A Zn atom (bonded to 4 O at 1.91 to 2.14 Å) in amorphous mixed oxide of indium, gallium and zinc in the atomic proportions 1:2:1 (defect-free, quenched sample 4) was studied in r²SCAN with semicore states (remark: such values missed their lab check; a learned potential made the glass; the sign means little, as η is near 1), where its ⁶⁷Zn C_Q equals -23.6 MHz.
Within HSE06 on r²SCAN geometries, a Zn atom (bonded to 4 O; 3.26 Å from the defect) at interstitial H (charge -1; as a hydroxyl; nearest metals In at 2.6 Å, Zn at 2.6 Å, In at 2.7 Å, Zn at 2.7 Å and In at 2.8 Å) in amorphous mixed oxide of indium, gallium and zinc in the atomic proportions 5:1:6 (remark: such values missed their lab check; a learned potential made the glass; the structure isn't a minimum in HSE06; it may ionize in a larger cell; metals trap two of the electrons, and in HSE06 such forms are almost never as stable as charge +1) is found to have a ⁶⁷Zn C_Q of -22.9 MHz.
A Zn atom (bonded to 4 O; to 5 O without the defect; 2.60 Å from the defect) at interstitial H (charge -1; as a hydroxyl; nearest metals In at 2.6 Å, Zn at 2.6 Å, Ga at 3.0 Å, Ga at 3.0 Å and Ga at 3.1 Å) in low-density amorphous InGaZnO4 (5.24 g/cm³) was studied in LAK on r²SCAN geometries (remark: such values missed their lab check; a learned potential made the glass; metals trap two of the electrons, and in HSE06 such forms are almost never as stable as charge +1), where its ⁶⁷Zn C_Q equals 11.1 MHz.
Within DFT (r2SCAN), a Zn atom (bonded to 3 O; 2.95 Å from the defect) at interstitial H (charge -1; as a hydroxyl; nearest metals Ga at 2.4 Å, Zn at 2.4 Å, Ga at 2.6 Å, In at 2.8 Å and Zn at 2.9 Å) in amorphous In-Ga-Zn oxide (In:Ga:Zn = 2:2:1) (remark: such values missed their lab check; a learned potential made the glass; it may ionize in a larger cell; metals trap two of the electrons, and in HSE06 such forms are almost never as stable as charge +1) is found to have a ⁶⁷Zn C_Q of 47.1 MHz and a η (EFG) of 0.63.
A Zn atom (bonded to 4 O; 3.43 Å from the defect) at an O vacancy holding two H (charge +2; as one H on metal and a hydroxyl; the missing O was bonded to 4 In; nearest metals In at 2.0 Å, In at 2.1 Å, In at 2.4 Å, In at 2.6 Å and In at 3.5 Å) in amorphous indium zinc oxide with an atomic In:Zn ratio of 1:1 was studied in HSE06 on r²SCAN geometries (remark: such values missed their lab check; a learned potential made the glass), where its ⁶⁷Zn C_Q equals 13.0 MHz.
A Zn atom (bonded to 5 O; 3.44 Å from the defect) at an O vacancy holding one H (charge -1; as H on metal; the missing O was bonded to 1 In, 1 Ga and 2 Zn; nearest metals Zn at 1.6 Å, In at 1.6 Å, Zn at 2.1 Å, Zn at 2.4 Å and Ga at 2.9 Å) in amorphous mixed oxide of indium, gallium and zinc in the atomic proportions 1:1:4 was studied in LAK on r²SCAN geometries (remark: such values missed their lab check; a learned potential made the glass; it may ionize in a larger cell; metals trap two of the electrons, and in HSE06 such forms are almost never as stable as charge +1; the sign means little, as η is near 1), where its ⁶⁷Zn C_Q equals 22.9 MHz.
Within LAK on r²SCAN geometries, a Zn atom (bonded to 4 O; 3.43 Å from the defect) at an O vacancy holding one H (charge +1; as H on metal; the missing O was bonded to 2 In and 2 Zn; nearest metals Zn at 2.0 Å, Zn at 2.1 Å, In at 2.1 Å, In at 2.4 Å and Zn at 3.4 Å) in amorphous indium zinc oxide with an atomic In:Zn ratio of 1:2 (remark: such values missed their lab check; a learned potential made the glass; the sign means little, as η is near 1) is found to have a ⁶⁷Zn C_Q of -16.6 MHz.
Within LAK on r²SCAN geometries, a Zn atom (neighbours O at 1.90, 1.92 and 1.94 Å; nearest metal Zn at 2.91 Å; 2.26 Å from the defect) at an O vacancy (charge +2; the missing O was bonded to 1 Ga and 3 Zn; nearest metals Zn at 2.3 Å, Zn at 2.4 Å, Ga at 2.7 Å, Zn at 2.7 Å and Zn at 3.2 Å) in amorphous gallium zinc oxide with an atomic Ga:Zn ratio of 1:5 (remark: such values missed their lab check; a learned potential made the glass) is found to have a ⁶⁷Zn C_Q of 51.2 MHz and a η (EFG) of 0.34.
Within LAK on r²SCAN geometries, a Zn atom (bonded to 4 O; 3.13 Å from the defect) at interstitial H (charge -1; as H on metal; nearest metals Zn at 1.7 Å, Zn at 1.7 Å, Zn at 2.8 Å, Ga at 2.8 Å and Zn at 3.1 Å) in amorphous Ga-Zn oxide (Ga:Zn = 1:2) (remark: such values missed their lab check; a learned potential made the glass; usually not the lowest form at this charge) is found to have a ⁶⁷Zn C_Q of 31.5 MHz.
A Zn atom (bonded to 5 O at 2.00 to 2.25 Å) in amorphous In-Ga-Zn oxide (In:Ga:Zn = 1:1:2) (defect-free, quenched sample 4) was studied in r²SCAN with semicore states (remark: such values missed their lab check; a learned potential made the glass), where its ⁶⁷Zn C_Q equals -9.5 MHz.
Within LAK on r²SCAN geometries, a Zn atom (with a share of the trapped electrons; neighbours O at 2.02, 2.07 and 2.08 Å; nearest metal Zn at 2.51 Å; 1.6 Å from the defect) at an O vacancy (charge 0; the missing O was bonded to 2 In and 2 Zn; nearest metals Zn at 1.6 Å, Zn at 1.7 Å, In at 1.9 Å, In at 2.6 Å and Ga at 3.4 Å) in amorphous mixed oxide of indium, gallium and zinc in the atomic proportions 2:1:2 (remark: such values missed their lab check; a learned potential made the glass) is found to have a ⁶⁷Zn C_Q of 19.7 MHz and a η (EFG) of 0.24.
A Zn atom (bonded to 5 O and 1 H; to 5 O without the defect; 1.98 Å from the defect) at interstitial H (charge -1; as H on metal; nearest metals In at 1.8 Å, Zn at 2.0 Å, In at 2.8 Å, Ga at 2.9 Å and Zn at 3.2 Å) in amorphous In-Ga-Zn oxide (In:Ga:Zn = 1:3:2) was studied in HSE06 on r²SCAN geometries (remark: such values missed their lab check; a learned potential made the glass; usually not the lowest form at this charge), where its ⁶⁷Zn C_Q equals -15.4 MHz.
A Zn atom (neighbours O at 1.90, 1.90 and 1.92 Å; nearest metal Zn at 2.91 Å; 2.17 Å from the defect) at an O vacancy (charge +2; the missing O was bonded to 2 In and 2 Zn; nearest metals In at 1.8 Å, Zn at 2.2 Å, Zn at 2.5 Å, In at 2.9 Å and Zn at 3.2 Å) in amorphous indium zinc oxide with an atomic In:Zn ratio of 1:5 was studied in HSE06 on r²SCAN geometries (remark: such values missed their lab check; a learned potential made the glass), where its ⁶⁷Zn C_Q equals 54.0 MHz and its η (EFG) equals 0.29.
Within LAK on r²SCAN geometries, a Zn atom (bonded to 5 O; 3.40 Å from the defect) at interstitial H (charge -1; as H on metal; nearest metals Zn at 1.6 Å, Zn at 1.7 Å, Ga at 2.3 Å, Zn at 2.9 Å and Zn at 3.0 Å) in amorphous mixed oxide of indium, gallium and zinc in the atomic proportions 1:3:6 (remark: such values missed their lab check; a learned potential made the glass; usually not the lowest form at this charge) is found to have a ⁶⁷Zn C_Q of 8.3 MHz.
Within LAK on r²SCAN geometries, a Zn atom (bonded to 4 O; 3.56 Å from the defect) at an O vacancy (charge +2; the missing O was bonded to 2 In and 2 Ga; nearest metals In at 2.2 Å, In at 2.5 Å, Ga at 2.5 Å, Ga at 2.6 Å and In at 3.0 Å) in amorphous mixed oxide of indium, gallium and zinc in the atomic proportions 2:1:1 (remark: such values missed their lab check; a learned potential made the glass; includes a lasting rearrangement of the glass) is found to have a ⁶⁷Zn C_Q of 14.5 MHz.
Within HSE06 on r²SCAN geometries, a Zn atom (bonded to 4 O; to 5 O without the defect; 2.89 Å from the defect) at an O vacancy (charge 0; the missing O was bonded to 2 In and 1 Zn; nearest metals In at 1.6 Å, In at 2.3 Å, Ga at 2.8 Å, Zn at 2.9 Å and Ga at 3.4 Å) in amorphous mixed oxide of indium, gallium and zinc in the atomic proportions 3:2:1 (remark: such values missed their lab check; a learned potential made the glass) is found to have a ⁶⁷Zn C_Q of 43.7 MHz.